Calculated properties

| crystal | symmetry | functional | remark | Pugh's ductility index (B/G) | longitudinal wave speed c$_{L}$ [km s⁻¹] | v$_{t}$ [km s⁻¹] | v$_{m}$ [km s⁻¹] | T$_{Debye}$ [K] | theoretical minimum κ$_{L}$ [W m-1 K-1] |
|---|---|---|---|---|---|---|---|---|---|
| YNb2Ga2 | I4/mmm | r2SCAN | metallic, and in good metals electrons carry most of the heat | 3.98 | 4.68 | 2.03 | 2.30 | 253 | 0.67 |
| Co$_{3}$FeZr$_{2}$ | P6$_{3}$/mmc, no. 194 | r2SCAN | metallic, and in good metals electrons carry most of the heat | 2.68 | 5.30 | 2.65 | 2.97 | 365 | 1.0 |
| RuFeTiSi | F-43m, no. 216 | r2SCAN | - | 1.71 | 7.60 | 4.35 | 4.83 | 623 | 1.7 |
| V$_{4}$MgO$_{8}$F$_{4}$ | P1, no. 1 | r2SCAN+U | - | 1.42 | 5.63 | 3.39 | 3.75 | 483 | 1.3 |
| CaLa5S6 | C2/m | r2SCAN+rVV10 | metallic, and in good metals electrons carry most of the heat | 1.88 | 5.23 | 2.92 | 3.25 | 332 | 0.72 |
| Sn$_{2}$NiLa$_{8}$ | C2/m, no. 12 | r2SCAN | metallic, and in good metals electrons carry most of the heat | 2.50 | 3.11 | 1.59 | 1.78 | 168 | 0.35 |
| CuPd$_{4}$Sr$_{2}$P$_{3}$ | P-4m2, no. 115 | r2SCAN | metallic, and in good metals electrons carry most of the heat | 3.29 | 4.65 | 2.16 | 2.44 | 277 | 0.73 |
| GaZnCuMn | Pmmm, no. 47 | r2SCAN | metallic, and in good metals electrons carry most of the heat | 1.74 | 4.97 | 2.83 | 3.15 | 395 | 1.0 |
| ferroelectric Al$_{2}$BaO$_{4}$ | - | r2SCAN | - | 2.20 | 6.02 | 3.20 | 3.58 | 433 | 1.1 |
| NiCoZr$_{2}$ | Amm2, no. 38 | r2SCAN | metallic, and in good metals electrons carry most of the heat | 4.43 | 4.86 | 2.02 | 2.29 | 268 | 0.77 |
| SnPt$_{6}$Ti | P4/mmm, no. 123 | r2SCAN | metallic, and in good metals electrons carry most of the heat | 2.96 | 4.38 | 2.11 | 2.38 | 283 | 0.76 |
| AuAgBa$_{2}$ | P2$_{1}$/m, no. 11 | r2SCAN | metallic, and in good metals electrons carry most of the heat | 2.28 | 2.55 | 1.34 | 1.50 | 137 | 0.27 |